First-principles data

With r²SCAN+rVV10, we obtain for a film of Cmcm BaPd(111) on Pnma TlAgTe(100) (remark: this method failed a lab check: work of separation) a work of separation of 1.04 J/m².
Calculations on a film of P4/nmm CaHI(001) on I$\bar{4}$2d CuInSe$_2$(110) with r²SCAN+rVV10 yield a work of separation of 0.223 J/m², a shortest distance across of 3.54 Å and an interface dipole of -0.259 eV.
With HSE06 + spin-orbit coupling, we obtain for Si/Si0.46875Ge0.53125 on Si(110) an electron barrier from the first layer into the second of 0.115 eV, a hole barrier from the first layer into the second of -0.574 eV, a theoretical first layer's gap of 1.12 eV and a theoretical second layer's gap of 0.663 eV.
Calculations on I4/m Ti4O5(100) on I4/mmm Ba3In2O6(001) with r²SCAN+rVV10 with HSE06 band edges (remark: this method failed a lab check: a barrier's change between two metals on one substrate) yield an electron barrier of -0.407 eV and a hole barrier of 2.52 eV.
With r²SCAN with HSE06 band edges, we obtain for a Ca$_5$Ge$_3$ contact on Si(110) an electron barrier of 0.606 eV and a hole barrier of 0.513 eV.
Calculations on a film of Immm V$_3$B$_4$(001) on R32 Ni$_3$Se$_2$(10$\bar{1}$1) with r²SCAN+rVV10 yield a work of separation of 3.39 J/m², a shortest distance across of 2.22 Å and a contact potential of -0.471 eV.
With r²SCAN+rVV10 with HSE06 band edges, we obtain for P$\bar{4}$3m Cu$_3$NbSe$_4$(100) with an I4/mmm NbPd$_3$(001) overlayer (remark: this method failed a lab check: a barrier's change between two metals on one substrate) an electron barrier of 0.784 eV and a hole barrier of 1.36 eV.
With r²SCAN, we obtain for Co$_3$Ni in P6$_3$/mmc, no. 194 an energy given off on taking up solid Al of 1.45 eV per Al atom and a mass that the first step takes up as Al of 3.8 %.
With r²SCAN+rVV10 with HSE06 band edges, we obtain for the Pmn2$_1$ Cu$_2$ZnSiS$_4$(010)/Fm$\bar{3}$m GeTe(111) heterointerface a valence offset (film less substrate) of -1.31 eV and a conduction offset (film less substrate) of 1.11 eV.
Calculations on InAs/In0.5625Ga0.4375As on InP(001) with HSE06 + spin-orbit coupling yield an electron barrier from the first layer into the second of 0.148 eV, a hole barrier from the first layer into the second of 0.134 eV, a theoretical first layer's gap of 0.319 eV and a theoretical second layer's gap of 0.601 eV.
Calculations on a film of Fm$\bar{3}$m Ag(111) on Pnma SrH$_2$(100), fit 2 with r²SCAN+rVV10 yield a shortest distance across of 1.86 Å and an interface dipole of 1.47 eV.
Calculations on a film of Fd$\bar{3}$m Ca$_2$Nb$_2$O$_7$(110) on Pm$\bar{3}$m BaSnO$_3$(110) with r²SCAN+rVV10 yield a work of separation of 1.06 J/m², a shortest distance across of 1.99 Å and an interface dipole of -0.118 eV.
Calculations on a film of P4/mmm TiAlN$_2$(001) [rock salt (100)] on Pnma Sb$_2$Se$_3$(101) with r²SCAN+rVV10 yield a shortest distance across of 2.59 Å and an interface dipole of -2.92 eV.
With r²SCAN+rVV10, we obtain for a film of P6/mmm LaCu$_2$(0001) on Fm$\bar{3}$m CeO$_2$(111) a shortest distance across of 2.24 Å and an interface dipole of -1.71 eV.
Calculations on a film of P4/mmm NbIr(110) on Fm$\bar{3}$m Ir$_2$P(100) with r²SCAN+rVV10 yield a work of separation of 7.88 J/m², a shortest distance across of 2.64 Å and a contact potential of -0.435 eV.
With r²SCAN+rVV10, we obtain for a film of P3$_1$21 BiPO$_4$(10$\bar{1}$0) on P$\bar{4}$m2 CdZnTe$_2$(100) [zincblende (110)] a shortest distance across of 2.29 Å.